Calculated properties

- CdZn5S4Se2 (space group No. 156), +1.12% shear, axes [11-20] and [1-100]: r2SCAN meta-GGA lowest optical phonon frequency at Γ (imaginary shown as negative) 29.41 cm^-1
- LaCoAl5 (space group P4/mmm), at 6 GPa: HSE06 hybrid DFT lowest optical phonon frequency at Γ (imaginary shown as negative) 153.1 cm^-1
- Ag3CuCl4 (space group No. 121), +1.2% (100) biaxial strain: GFN1-xTB (tight binding) lowest optical phonon frequency at Γ (imaginary shown as negative) 43.92 cm^-1
- Li2ScTlS2Se2 (space group No. 1), ε = -2.25% along [010], all other strain components zero: DFT (PBEsol) lowest optical phonon frequency at Γ (imaginary shown as negative) 53.98 cm^-1
- Ti5Pd (space group No. 65): DFT (PBEsol) lowest optical phonon frequency at Γ (imaginary shown as negative) 72.69 cm^-1
- Hf2Cr3Mn (space group No. 166), ε = +3.6% along [11-20], all other strain components zero: HSE06 hybrid DFT lowest optical phonon frequency at Γ (imaginary shown as negative) 149.6 cm^-1
- Sc6Sn2O (space group No. 225): DFT (PBEsol) lowest optical phonon frequency at Γ (imaginary shown as negative) 101.7 cm^-1, electron-phonon coupling constant λ 0.725, electron MFP at 300 K 1.673 nm
- CuPt (space group No. 123): HISS lowest optical phonon frequency at Γ (imaginary shown as negative) 159.8 cm^-1
- GaAl2B2N5 (space group No. 44): DFT (PBEsol) lowest optical phonon frequency at Γ (imaginary shown as negative) 180.2 cm^-1, one-third of the trace of the high-frequency dielectric tensor 5.154, orientationally averaged refractive index in the long-wavelength limit 2.270
- TiNH (space group No. 216), +1.5% shear, axes [001] and [110]: PET-OMat-S (machine-learned potential) lowest optical phonon frequency at Γ (imaginary shown as negative) 319.8 cm^-1
- γ-CsPbI3, -0.8% [100] uniaxial strain: r2SCAN meta-GGA lowest optical phonon frequency at Γ (imaginary shown as negative) 16.72 cm^-1
- Nb3VO10 (space group Pm): r2SCAN+D3(BJ) lowest optical phonon frequency at Γ (imaginary shown as negative) -69.24 cm^-1
- PdPbF6 (space group No. 148), -1% (0001) biaxial strain: r2SCAN meta-GGA lowest optical phonon frequency at Γ (imaginary shown as negative) 86.13 cm^-1, one-third of the trace of the high-frequency dielectric tensor 3.529, orientationally averaged refractive index in the long-wavelength limit 1.879
- RbCaH2F (space group No. 123): DFT (PBEsol) lowest optical phonon frequency at Γ (imaginary shown as negative) 65.24 cm^-1
- SrRuTeO6 (space group No. 149), -0.8% [0001] uniaxial strain: DFT (PBEsol) lowest optical phonon frequency at Γ (imaginary shown as negative) 127.5 cm^-1
- BeZnSnSiP4 (space group No. 82), with the lattice vectors of BeCdSnSiP4: DFT (PBEsol) lowest optical phonon frequency at Γ (imaginary shown as negative) 109.0 cm^-1, one-third of the trace of the high-frequency dielectric tensor 11.22, orientationally averaged refractive index in the long-wavelength limit 3.350
- ZrSnPt3Se10 (space group No. 156): GFN1-xTB (tight binding) (remark: doubtful: it relaxed to a cell whose proportions differ from the given one's by over 8%) lowest optical phonon frequency at Γ (imaginary shown as negative) -111.4 cm^-1
- WFeIrRh (space group No. 119): r2SCAN meta-GGA lowest optical phonon frequency at Γ (imaginary shown as negative) 143.3 cm^-1
- Ag2GaScS4 (space group I-4): PET-OMAD-S (machine-learned potential) lowest optical phonon frequency at Γ (imaginary shown as negative) 39.97 cm^-1
- CaZrZnGa (space group F-43m): MACE-MPA-0 (machine-learned potential) lowest optical phonon frequency at Γ (imaginary shown as negative) 104.7 cm^-1
- MgCdHg4Te6 (space group P3m1), +0.5% biaxial strain in the (0001) plane: DFT (PBEsol) lowest optical phonon frequency at Γ (imaginary shown as negative) 14.77 cm^-1
- La2SnN (space group No. 166): SevenNet-l3i5 (machine-learned potential) lowest optical phonon frequency at Γ (imaginary shown as negative) 70.55 cm^-1
- MnRu2Bi (space group Fm-3m): SevenNet-0 (machine-learned potential) lowest optical phonon frequency at Γ (imaginary shown as negative) 104.5 cm^-1
- MgAuAs (space group No. 186): DFT (PBEsol) lowest optical phonon frequency at Γ (imaginary shown as negative) 47.20 cm^-1